When strontium lanthanum gallate (SrLaGaO$_4$) in I4mm (+1.5% biaxial strain parallel to (110)) is calculated with vdW-DF-cx, the energy relative to the unstrained cell is 5.237 meV/atom and the mean in-plane stress, positive in tension is 4.050 GPa.

When HfPtSe$_4$ in P2/m (-3% biaxial strain parallel to (100)) is calculated with rev-vdW-DF2, the energy relative to the unstrained cell is 16.06 meV/atom and the mean in-plane stress, positive in tension is -3.574 GPa.